Calculated properties

## [Ga(C6H5O7)(H2O)3] species in an aqueous medium, octahedral, singlet, ligand bound by 1 alcohol O and 2 carboxyl O, protonated at carboxyl O; ligand, in any protonation state: citrate
B3LYP-D4/C-PCM with 12 explicit outer waters results
mean bond length from Ga to the ligand's alcohol O: 1.927 Å
mean length of the Ga–O bonds to the ligand's carboxyl donors: 2.001 Å
⟨r(Ga–OH2)⟩: 2.005 Å
count of donated hydrogen bonds to outer-sphere water: 6
nHB accepted from outer-shell waters: 5